DFT results

| crystal | space group | case | theory | remark | D(E) averaged from about 0.4 eV below to about 0.4 eV above EF [states/eV per atom] |
|---|---|---|---|---|---|
| Li2CSe3 | P63/mcm | neutral Se interstitial, 36-atom cell | DFT (PBE) | - | 0.163 |
| monoclinic ordered Sn0.5Si0.125Ge0.375 | Pm | neutral Sn vacancy (site 1 of 4), 32-atom supercell | DFT (PBEsol) | - | 0.287 |
| hexagonal TaWTe4 | P-6m2 | neutral Te vacancy (next to 3 W), 24-atom supercell | rev-vdW-DF2 | doubtful | 0.528 |
| hexagonal InNiTh | P-62m | - | DFT (PBEsol) | - | 0.634 |